At the PBEsol level, Fe2Pd3Au [P4/mmm] (spins alternating (110) planes) shows a density of 12.32 g/cm³ and a mean distance to the nearest neighbour of 2.614 Å.
At the PBEsol level, YLi3As2 [P-3m1] shows a shear modulus (Hill average) of 49.04 GPa, a Young's modulus (Hill average) of 114.8 GPa, an elastic constant C11 of 132.3 GPa, an elastic constant C12 of 23.49 GPa, an elastic constant C13 of 22.79 GPa and an elastic constant C33 of 120.8 GPa.
According to MS-PBEl, AlPTe2Se2 [P1] has a volume of 32.4 Å³ per atom.
According to SevenNet-l3i5 (machine-learned potential), AgSrTeF [P4/nmm] has a formation energy of -1.98 eV per atom.
At the r2SCAN level, Sn6AuPd3 [R-3m] shows a density of states within about 0.2 eV of the Fermi level of 0.316 states/eV per atom.
According to HSE06, Ir7Zr [Fm-3m] (+2% [110] uniaxial strain) has a density of states within about 0.2 eV of the Fermi level of 0.449 states/eV per atom.
According to r2SCAN, Fe2ReSi3 [Cmmm] (remark: doubtful) has a bulk modulus of 164 GPa.
According to PBEsol+DMFT, VMnPt4Al2 [P4mm] has a calculated band gap of 0.00 eV.
According to PBEsol, CrAu7 [P4/mmm] has a density of states within about 0.2 eV of the Fermi level of 0.322 states/eV per atom, a spin polarisation near the Fermi level of -7.16 % and a largest spin moment on one atom of 3.606 μB.
According to SCAN0, FeCuBr2I2 [P1] (under biaxial strain of -1% in the (010) plane) has a magnetic moment of 0.00 μB per atom.
According to r2SCAN, ZrSc5AlAs2 [Amm2] has a density of states within about 0.2 eV of the Fermi level of 1.047 states/eV per atom.
At the SevenNet-l3i5 (machine-learned potential) level, PtRbF6 [R-3m] shows an elastic constant C44 of 2.33 GPa, a Poisson's ratio (Hill average) of 0.342, a longitudinal speed of sound in a polycrystal of 2.039 km/s, a transverse speed of sound in a polycrystal of 0.999 km/s and an elastic Debye temperature of 129.8 K.